Simulation summary

GaP/In0.125Al0.625Ga0.25P heterojunction, strained to GaP (110) by HSE06 with spin–orbit coupling → electron barrier from the first layer into the second -0.448 eV, hole barrier from the first layer into the second 0.252 eV, calculated first layer's gap 2.22 eV, calculated second layer's gap 2.02 eV
GaP0.1875As0.8125/Ga0.0625Al0.9375As heterojunction, strained to GaAs (001) by HSE06 with spin–orbit coupling → electron barrier from the first layer into the second 0.0230 eV, hole barrier from the first layer into the second 0.486 eV, calculated first layer's gap 1.46 eV, calculated second layer's gap 1.97 eV
GaSb0.0625As0.9375/Al0.25Ga0.75As0.5625Sb0.4375 heterojunction, strained to GaAs (001) by HSE06 with spin–orbit coupling → electron barrier from the first layer into the second 0.361 eV, hole barrier from the first layer into the second -0.368 eV, calculated first layer's gap 1.13 eV, calculated second layer's gap 1.13 eV
InP/In0.75Ga0.25As0.625P0.375 heterojunction, strained to InP (110) by HSE06 with spin–orbit coupling → electron barrier from the first layer into the second -0.235 eV, hole barrier from the first layer into the second -0.326 eV, calculated first layer's gap 1.38 eV, calculated second layer's gap 0.824 eV
AlAs0.625P0.375/GaP on GaP(110) by HSE06 with spin–orbit coupling → electron barrier from the first layer into the second 0.649 eV, hole barrier from the first layer into the second -0.0469 eV, calculated first layer's gap 1.62 eV, calculated second layer's gap 2.22 eV
Al0.875Ga0.125N/AlN on AlN(0001) by HSE06 with spin–orbit coupling → electron barrier from the first layer into the second 0.272 eV, calculated first layer's gap 5.33 eV, calculated second layer's gap 5.64 eV
GaSb0.25As0.75/In0.125Al0.25Ga0.625As heterojunction, strained to GaAs (001) by HSE06 with spin–orbit coupling → electron barrier from the first layer into the second 0.0699 eV, hole barrier from the first layer into the second 0.468 eV, calculated first layer's gap 0.941 eV, calculated second layer's gap 1.48 eV
In0.5625Al0.4375As0.875Sb0.125/Ga0.5In0.5As heterojunction, strained to InP (001) by HSE06 with spin–orbit coupling → electron barrier from the first layer into the second -0.386 eV, hole barrier from the first layer into the second -0.00159 eV, calculated first layer's gap 1.04 eV, calculated second layer's gap 0.652 eV
MgTe0.3125Se0.6875/CdS heterojunction, strained to MgTe0.3125Se0.6875 (001) by HSE06 with spin–orbit coupling → electron barrier from the first layer into the second -1.23 eV, hole barrier from the first layer into the second 0.278 eV, calculated first layer's gap 2.86 eV, calculated second layer's gap 1.91 eV
InP/In0.1875Al0.3125Ga0.5As heterojunction, strained to InP (110) by HSE06 with spin–orbit coupling → electron barrier from the first layer into the second 0.00938 eV, hole barrier from the first layer into the second -0.365 eV, calculated first layer's gap 1.38 eV, calculated second layer's gap 1.03 eV
Si0.46875Ge0.40625Sn0.125/Ge heterojunction, strained to Si0.28125Ge0.71875 (001) by HSE06 with spin–orbit coupling → electron barrier from the first layer into the second 0.154 eV, hole barrier from the first layer into the second -0.193 eV, calculated first layer's gap 0.741 eV, calculated second layer's gap 0.702 eV
Al0.6875In0.3125P/Ge heterojunction, strained to Ge (110) by HSE06 with spin–orbit coupling (remark: this method failed a lab check: barrier for electrons) → electron barrier from the first layer into the second -0.0319 eV
InAs/In0.75Al0.25As0.1875P0.8125 heterojunction, strained to In0.75Al0.25As (001) by HSE06 with spin–orbit coupling → electron barrier from the first layer into the second 0.692 eV, hole barrier from the first layer into the second 0.401 eV, calculated first layer's gap 0.316 eV, calculated second layer's gap 1.41 eV
Ga0.6875In0.3125As/In0.25Al0.3125Ga0.4375P heterojunction, strained to GaAs (001) by HSE06 with spin–orbit coupling → electron barrier from the first layer into the second 0.426 eV, hole barrier from the first layer into the second 0.680 eV, calculated first layer's gap 0.878 eV, calculated second layer's gap 1.98 eV
Al0.6875Ga0.3125As0.75P0.25/Ga0.875In0.125As heterojunction, strained to In0.625Ga0.375P (001) by HSE06 with spin–orbit coupling → electron barrier from the first layer into the second -0.345 eV, hole barrier from the first layer into the second -0.425 eV, calculated first layer's gap 1.80 eV, calculated second layer's gap 1.03 eV
Ge/Sn0.125Ge0.875 heterojunction, strained to Sn0.125Ge0.875 (001) by HSE06 with spin–orbit coupling → electron barrier from the first layer into the second -0.115 eV, hole barrier from the first layer into the second -0.0178 eV, calculated first layer's gap 0.401 eV, calculated second layer's gap 0.268 eV
GaAs0.5625Sb0.4375/Al0.0625Ga0.9375As on GaAs(001) by HSE06 with spin–orbit coupling → electron barrier from the first layer into the second -0.117 eV, hole barrier from the first layer into the second 0.624 eV, calculated first layer's gap 0.866 eV, calculated second layer's gap 1.37 eV
Al0.6875In0.3125As/InP heterojunction, strained to InP (110) by HSE06 with spin–orbit coupling → electron barrier from the first layer into the second -0.400 eV, hole barrier from the first layer into the second 0.152 eV, calculated first layer's gap 1.63 eV, calculated second layer's gap 1.38 eV
In0.5625Al0.25Ga0.1875As/InP heterojunction, strained to InP (001) by HSE06 with spin–orbit coupling → electron barrier from the first layer into the second 0.0805 eV, hole barrier from the first layer into the second 0.322 eV, calculated first layer's gap 0.981 eV, calculated second layer's gap 1.38 eV
β-In0.25Ga1.75O3/β-Ga2O3 on β-In0.25Ga1.75O3(001) by a dielectric-dependent hybrid with spin–orbit coupling → electron barrier from the first layer into the second 0.106 eV, calculated first layer's gap 4.74 eV, calculated second layer's gap 4.80 eV
GaSb/Zn0.125Cd0.625Mg0.25Se heterojunction, strained to GaSb (110) by HSE06 with spin–orbit coupling (remark: this method failed a lab check: barrier for electrons) → electron barrier from the first layer into the second -0.469 eV
Al0.6875In0.3125As/In0.5625Al0.4375As0.4375P0.5625 heterojunction, strained to InAs0.4375P0.5625 (110) by HSE06 with spin–orbit coupling → electron barrier from the first layer into the second -0.116 eV, hole barrier from the first layer into the second 0.0825 eV, calculated first layer's gap 1.33 eV, calculated second layer's gap 1.30 eV
GaN/Ga0.625Al0.375N heterojunction, strained to Ga0.625Al0.375N (0001) by HSE06 with spin–orbit coupling → electron barrier from the first layer into the second 0.426 eV, calculated first layer's gap 3.28 eV, calculated second layer's gap 4.03 eV
BiScO3/LaScO3 heterojunction, strained to BiScO3 (001) by a dielectric-dependent hybrid with spin–orbit coupling (remark: this method failed a lab check: barrier for electrons) → electron barrier from the first layer into the second 1.82 eV